Simulation summary

Task: estimate the HSE06+D3 result for C$_4$Cl$_4$S$_3$ [P-1] ((001) biaxial strain, ε = +0.75%).
Answer: longest distance from Cl to its first shell of neighbours 2.034 Å and strain normal to the (001) plane -0.372 %

Task: estimate the HSE06+D3 result for OsHBr2Cl4 [C2/m] (-3% biaxial strain in the (100) plane).
Answer: longest distance from Cl to its first shell of neighbours 2.270 Å and strain normal to the (100) plane 1.186 %

Task: estimate the HSE06+D3 result for GeCl$_2$Br$_2$ [C2/c] (at 1.5 gigapascals).
Answer: longest distance from Cl to its first shell of neighbours 2.117 Å and change in volume -17.92 %

Q: What does HSE06+D3 give for C4H10Cl2N10Zn [C2/c] (+2.4% biaxial strain in the (001) plane)?
A: The longest distance from Cl to its first shell of neighbours is 2.687 Å and the strain normal to the (001) plane is -1.361 %.

Q: What does HSE06+D3 give for C4Cl6 [C2/m]?
A: The longest distance from Cl to its first shell of neighbours is 1.769 Å.

Task: estimate the r2SCAN+D3(BJ) result for C$_6$H$_8$Cl$_6$Cu$_2$N$_4$ [P-1] ((001) biaxial strain, ε = -1.6%) (remark: not the ground state).
Answer: longest distance from Cl to its first shell of neighbours 2.699 Å and strain normal to the (001) plane 1.291 %

Task: estimate the HSE06+D3 result for CCl$_3$F$_3$Si [C2/m] (at 6 gigapascals).
Answer: longest distance from Cl to its first shell of neighbours 1.986 Å and change in volume -26.39 %

Q: What does HSE06+D3 give for C$_4$H$_5$ClN$_2$O$_4$ [P2$_1$/c] (at 3 gigapascals)?
A: The longest distance from Cl to its first shell of neighbours is 1.434 Å and the change in volume is -11.37 %.

Task: estimate the r2SCAN+D3(BJ) result for C$_7$H$_7$Cl$_2$CuN$_7$ [P-1] (at 1.5 gigapascals) (remark: doubtful: two programs disagree under rVV10).
Answer: longest distance from Cl to its first shell of neighbours 2.795 Å

Q: What does HSE06+D3 give for C2Cl2FNS [P212121] (+1.2% biaxial strain in the (001) plane)?
A: The longest distance from Cl to its first shell of neighbours is 1.750 Å and the strain normal to the (001) plane is -0.895 %.

Task: estimate the r2SCAN+D3(BJ) result for C$_{10}$H$_6$Cl$_2$N$_2$O$_4$ [P-1] ((001) biaxial strain, ε = +2%).
Answer: longest distance from Cl to its first shell of neighbours 1.724 Å

Task: estimate the r2SCAN+D3(BJ) result for C7H4Cl2O [P21] (at 2 GPa).
Answer: longest distance from Cl to its first shell of neighbours 1.718 Å and change in volume -10.88 %

Q: What does HSE06+D3 give for C$_8$H$_2$Cl$_4$O$_4$ [C2/m] (at 1.5 gigapascals)?
A: The longest distance from Cl to its first shell of neighbours is 1.696 Å and the change in volume is -12.93 %.

Q: What does r2SCAN+rVV10 give for C6H8Cl2N2Ni [P2/c] (at 6 GPa)?
A: The longest distance from Cl to its first shell of neighbours is 2.153 Å and the change in volume is -17.29 %.